DFT results

formula, symmetry, system, functional, remark, result
β-Si3N4, P63/m, "C on Si's site next to C on Si's site, charge -1, spin 1/2, about C1 symmetry, nucleus: Si with 4 N at 1.73 to 1.78 Å, 2.99 Å from the atom with the most spin", PBEsol on HSE06 geometries, this charge is never the stable one, integrated spin magnetization in the atom's Voronoi volume 0.016 electrons
diamond cubic silicon, -, "(Ge_{Si} + Si_{i}) complex, charge -1, spin 1/2, about Cs symmetry, nucleus: Si with 4 Si at 2.33 to 2.35 Å, 3.99 Å from the atom with the most spin, mean of 2 alike", hybrid DFT (HSE06), probably depends on the cell's size; sensitive to the k-mesh, integrated spin magnetization in the atom's Voronoi volume 0.009 electrons; atomic s spin population ρ_s (PAW sphere) 0.004 electrons; p-projected spin magnetization within the atom's PAW sphere 0.001 electrons
monoclinic HfO2, P21/c, "Na on Hf's site, charge -2, spin 1/2, about C1 symmetry, nucleus: Hf with 7 O at 1.94 to 2.28 Å, 2.1 Å from the atom with the most spin", DD-PBE0 on HSE06 geometries, this charge is never the stable one, integrated spin magnetization in the atom's Voronoi volume -0.011 electrons
4H-silicon carbide, -, "(F_{C} + O_{i}) complex, 4H polytype, charge 0, spin 1/2, on the quasi-cubic site of C, about Cs symmetry, nucleus: Si with 4 C at 1.89 to 1.91 Å, 3.15 Å from the atom with the most spin", hybrid DFT (HSE06), probably depends on the cell's size, integrated spin magnetization in the atom's Voronoi volume 0.016 electrons; atomic s spin population ρ_s (PAW sphere) 0.011 electrons; p-projected spin magnetization within the atom's PAW sphere 0.002 electrons; d-orbital spin population in the atom's PAW sphere 0.001 electrons
alpha-quartz SiO2, P3221, "interstitial H, charge 0, spin 1/2, about C2 symmetry, nucleus: Si with 4 O at 1.61 to 1.62 Å, 2.47 Å from the atom with the most spin, mean of 2 alike", hybrid DFT (HSE06), this charge is never the stable one, integrated spin magnetization in the atom's Voronoi volume -0.001 electrons; atomic s spin population ρ_s (PAW sphere) -0.001 electrons; p-projected spin magnetization within the atom's PAW sphere -0.002 electrons; d-orbital spin population in the atom's PAW sphere -0.001 electrons